Computed values

Q: What does r²SCAN give for SrGa2O4 [P21/c] (at 300 K)?
A: The frequency below which heat is carried (50%) is 37 cm-1 and the frequency below which heat is carried (90%) is 176 cm-1.

Q: What does r²SCAN give for Pt2BaP3 [P2_1/c] (T = 600 K)?
A: The frequency below which heat is carried (50%) is 42 cm-1 and the frequency below which heat is carried (90%) is 148 cm-1.

Task: estimate the r2SCAN+U result for MoVSc2O6 [R3] (T = 300 K).
Answer: frequency below which heat is carried (50%) 84 cm-1 and frequency below which heat is carried (90%) 227 cm-1

Q: What does r2SCAN+U give for LaVP2O8 [C2] (T = 600 K)?
A: The frequency below which heat is carried (50%) is 74 cm-1 and the frequency below which heat is carried (90%) is 482 cm-1.

Task: estimate the r²SCAN result for Ga8BiAs7 [F-43m] (at 600 K).
Answer: frequency below which heat is carried (50%) 48 cm-1 and frequency below which heat is carried (90%) 115 cm-1

Q: What does r2SCAN+rVV10 give for MnMg3Te4 [Pmn2_1] (T = 300 K)?
A: The frequency below which heat is carried (50%) is 30 cm-1 and the frequency below which heat is carried (90%) is 65 cm-1.

Q: What does r2SCAN+U give for FeLa3O6 [Cmc2_1] (T = 300 K)?
A: The frequency below which heat is carried (50%) is 45 cm-1 and the frequency below which heat is carried (90%) is 137 cm-1.

Q: What does r²SCAN give for AlNiLa3S7 [P6_3] (T = 300 K)?
A: The frequency below which heat is carried (50%) is 35 cm-1 and the frequency below which heat is carried (90%) is 83 cm-1.

Q: What does r²SCAN give for GaYO3 [C2/c] (T = 300 K)?
A: The frequency below which heat is carried (50%) is 60 cm-1 and the frequency below which heat is carried (90%) is 188 cm-1.

Q: What does r2SCAN+U+rVV10 give for alpha-VTeO4 (T = 300 K)?
A: The frequency below which heat is carried (50%) is 58 cm-1 and the frequency below which heat is carried (90%) is 244 cm-1.

Task: estimate the r2SCAN+rVV10 result for Rh2ZnTe4 [Fd-3m] (T = 300 K).
Answer: frequency below which heat is carried (50%) 36 cm-1 and frequency below which heat is carried (90%) 95 cm-1

Task: estimate the r²SCAN result for iridium(III) sulfide [R-3c] (T = 300 K).
Answer: frequency below which heat is carried (50%) 83 cm-1 and frequency below which heat is carried (90%) 136 cm-1

Task: estimate the r²SCAN result for SnScAgS4 [Imma] (T = 600 K).
Answer: frequency below which heat is carried (50%) 33 cm-1 and frequency below which heat is carried (90%) 165 cm-1

Task: estimate the r²SCAN result for Co2MnSe4 [C2/m] (at 600 K).
Answer: frequency below which heat is carried (50%) 66 cm-1 and frequency below which heat is carried (90%) 139 cm-1

Task: estimate the r²SCAN result for TaLi4N3 [Ibca] (T = 300 K).
Answer: frequency below which heat is carried (50%) 60 cm-1 and frequency below which heat is carried (90%) 251 cm-1

Task: estimate the r²SCAN result for AlCu2YSr2O7 [Ima2] (T = 600 K).
Answer: frequency below which heat is carried (50%) 75 cm-1 and frequency below which heat is carried (90%) 529 cm-1